DFT results

HSE06 hybrid DFT gives Cd1 Cs1 Sc1 Se3 (#63) a calculated least direct gap of 2.72 eV.
HSE06 hybrid DFT gives Li1 Pb2 Rb1 Te3 (#160) a calculated least direct gap of 2.00 eV.
HSE06 hybrid DFT predicts that Bi1 Cs2 Na1 (#194) has a calculated least direct gap of 0.61 eV.
HSE06 hybrid DFT predicts that F2 O5 Te3 (#4) has a calculated least direct gap of 4.38 eV and a calculated band gap with spin-orbit coupling of 4.06 eV.
HSE06 hybrid DFT predicts that As2 Cr1 Ru2 Ti1 (#160) has a calculated least direct gap of 1.29 eV.
r2SCAN meta-GGA gives CsLiWO4 (caesium lithium tungstate) (#173) (no spin) a calculated least direct gap of 5.53 eV.
HSE06 hybrid DFT predicts that Cl2 Nb2 S1 Se1 (#156) has a calculated least direct gap of 1.28 eV.
HSE06+D3 predicts that Cu1 P3 Si2 (#9) has a calculated least direct gap of 0.92 eV, a density of 3.40 g/cm³ and an energy above competing phases of -37 meV/atom.
HSE06 hybrid DFT predicts that KIO2F2 (potassium difluoroiodate) (#29) has a calculated least direct gap of 5.73 eV.
HSE06 hybrid DFT predicts that Li1 Nd1 Pb2 S4 (#65) (remark: 4f levels left out) has a calculated least direct gap of 1.28 eV.
r²SCAN+rVV10 gives K2 P1 Rb1 (#225) a calculated least direct gap of 1.67 eV.
HSE06 hybrid DFT gives Ba1 P1 Rb1 (#62) a calculated least direct gap of 1.90 eV.
HSE06 hybrid DFT gives K2 Ni1 S2 (#72) a calculated least direct gap of 2.60 eV.
HSE06 hybrid DFT gives orthorhombic beryllium silicon nitride a calculated least direct gap of 6.63 eV.
r2SCAN meta-GGA predicts that Ga2 In1 Lu1 O6 (#8) has a calculated least direct gap of 2.77 eV.
HSE06 hybrid DFT predicts that K1 O5 Si1 Ta1 (#32) has a calculated least direct gap of 4.92 eV and a calculated band gap with spin-orbit coupling of 4.86 eV.
HSE06 hybrid DFT gives Cl3 In1 Sn1 (#63) a calculated least direct gap of 2.75 eV.
HSE06+D3 gives InGaTe2 (R3m) a calculated least direct gap of 0.84 eV, a density of 5.87 g/cm³ and an energy above competing phases of 23 meV/atom.
HSE06 hybrid DFT gives B2 Cs1 O6 Ta1 (#31) a calculated least direct gap of 5.27 eV and a calculated band gap with spin-orbit coupling of 4.93 eV.
HSE06 hybrid DFT predicts that As4 Mn2 Sr2 Th1 (#166) has a calculated least direct gap of 1.65 eV.
r²SCAN+rVV10 predicts that TlSbS2 (thallium antimony sulfide) (#11) has a calculated least direct gap of 1.29 eV. Measurements on TlSbS2 (P-1) find a smallest direct gap of 1.69 eV (300 K, reflectivity).
HSE06 hybrid DFT gives CuCrSe2 (R3m) a calculated least direct gap of 1.74 eV and a density of 5.88 g/cm³.
HSE06 hybrid DFT predicts that BaCN2 (R-3c) has a calculated least direct gap of 3.28 eV.
r²SCAN+rVV10 gives LiInI2 (R-3m) a calculated least direct gap of 2.65 eV.